First-principles data

## W(110), with half a layer of O in threefold hollows (2×1), Mo(CO)6 adsorbed, 1.13 nm² cell
r2SCAN+rVV10 results
remark: a bond of the adsorbed molecule is much longer than in the gas
shortest distance from the molecule's C to the surface's W: 2.13 Å
shortest distance from the molecule's O to the surface's W: 2.08 Å
shortest distance from the molecule's Mo to the surface's W: 3.33 Å
elongation of the molecule's most stretched C-O bond on adsorption: 23 %
net Bader charge of the adsorbed molecule: -1.21 e

## amorphous HfO2 with 6.7 OH per 100 Å² of surface, reaction Hf(NMe2)4 → HfC8H24N4(H)* (in which the surface's O-H bond parts, with what it took from the surface in brackets; Hf(NMe2)4 = tetrakis(dimethylamido)hafnium) at a full inhibitor layer of benzoic acid (bound by PhCOOH + OH* → C7H5O2* + H2O; 5.0 per nm²), less one molecule per cell,, cell footprint 1.19 nm², gas pressure set to 10 Pa
transition-state theory on r2SCAN+rVV10 results
remark: not checked against measurements; from a constrained structure, not a true saddle; one patch of a glass that a learned potential made; the product can fall back, so it assumes a further step that takes 1 s; with estimated vibrations
log10 of the net rate per site in s⁻¹, ignoring competing reactions (150 °C): -19.3
log10 of the net rate per site in s⁻¹, ignoring competing reactions (250 °C): -19.6
log10 of the net rate per site in s⁻¹, ignoring competing reactions (350 °C): -19.8

## clean Cu(111) surface, reaction Ru(C6H6)(chd) → C12H13Ru* + H* (by C-H scission; Ru(C6H6)(chd) = (benzene)(1,3-cyclohexadiene)ruthenium) at a full inhibitor layer of butanethiol (bound by BuSH → C4H9S* + ½ H2; 6.1 per nm²), less one molecule per cell,, cell footprint 1.48 nm², gas pressure set to 10 Pa
transition-state theory on rev-vdW-DF2//r2SCAN+rVV10 results
remark: not checked against measurements; with estimated vibrations
Arrhenius activation energy of the reaction from the adsorbed state (250 °C): 2.81 eV
log10 of the rate constant of the reaction from the adsorbed state in s⁻¹ (250 °C): -13.5
log10 of the reverse rate constant in s⁻¹ (250 °C): 9.8
log10 of the reaction probability per collision (250 °C): -27.7

## bare TiN(100), MoO2Cl2 adsorbed on a full inhibitor layer of butylamine (bound by BuNH2 → C4H10N* + ½ H2; 5.6 per nm²), less one molecule per cell,, 1.78 nm² cell
transition-state theory on r2SCAN+rVV10 results
remark: not checked against measurements; with estimated vibrations
Arrhenius activation energy of molecular desorption (400 °C): 4.85 eV
log10 of the prefactor of molecular desorption in s⁻¹ (400 °C): 19.1
log10 of the rate constant of molecular desorption in s⁻¹ (250 °C): -27.7
log10 of the rate constant of molecular desorption in s⁻¹ (400 °C): -17.2
log10 of the rate constant of molecular desorption in s⁻¹ (550 °C): -10.6

## clean Ru(0001) surface, reaction [C5H6O2]H* + Ru(acac)2(CO)2 → [C5H6O2]Ru(acac)(CO)2* + Hacac (Ru(acac)2(CO)2 = bis(acetylacetonato)dicarbonylruthenium) at a full inhibitor layer of acetylacetone (enol) (bound by Hacac → C5H7O2* + ½ H2; 2.5 per nm²), surface cell area 1.57 nm²
rev-vdW-DF2//r2SCAN+rVV10 results
remark: not checked against measurements; an unconfirmed saddle
transition-state energy (relative to the separated reactants): 1.64 eV
activation barrier (from the adsorbed state): 2.30 eV

## clean Mo(110) surface, MoO2Cl2 adsorbed on a full inhibitor layer of iodoethane (bound by EtI → C2H5* + I*; 2.6 per nm²), surface cell area 1.54 nm²
r2SCAN+rVV10 results
remark: the inhibitors move aside, over an unknown barrier
shortest distance from the molecule's Mo to the surface's Mo: 2.67 Å
height of the precursor's Mo above the undisturbed layer's top heavy atom: -0.5 Å
net Bader charge of the adsorbed molecule: -1.92 e

## amorphous MoO3 with 4.1 OH per nm² (a model of molybdenum's native oxide), reaction [C2H5O]* + HfCl4 → Cl* + [C2H5O]HfCl3 at a full inhibitor layer of ethanol (bound by EtOH + OH* → C2H5O* + H2O; 3.4 per nm²), 1.46 nm² cell, gas at 10 Pa
transition-state theory on rev-vdW-DF2//r2SCAN+rVV10 results
remark: not checked against measurements; from a constrained structure, not a true saddle; one patch of a glass that a learned potential made; with estimated vibrations
log10 of the net rate per site in s⁻¹, ignoring competing reactions (150 °C): 0.7
log10 of the net rate per site in s⁻¹, ignoring competing reactions (250 °C): 2.8
log10 of the net rate per site in s⁻¹, ignoring competing reactions (350 °C): 2.5

## SiOCH, modeled as methylated amorphous SiO2 with 2.8 Si-CH3 and 1.4 OH per nm², reaction O-H* + Ru(EtCp)(NC4H4) → O-Ru(NC4H4)* + EtCpH (Ru(EtCp)(NC4H4) = (ethylcyclopentadienyl)(pyrrolyl)ruthenium), cell footprint 1.45 nm², gas pressure set to 10 Pa
transition-state theory on optB88-vdW//r2SCAN+rVV10 results
remark: r2SCAN+rVV10 missed its lab check on sticking probabilities; a lower path may exist; one patch of a glass that a learned potential made; the product can fall back, so it assumes a further step that takes 1 s; the slab may have a lower form
log10 of the net rate per site in s⁻¹, ignoring competing reactions (150 °C): -17.4
log10 of the net rate per site in s⁻¹, ignoring competing reactions (250 °C): -14.4
log10 of the net rate per site in s⁻¹, ignoring competing reactions (350 °C): -11.4
log10 of the net rate per site in s⁻¹, ignoring competing reactions (450 °C): -9.5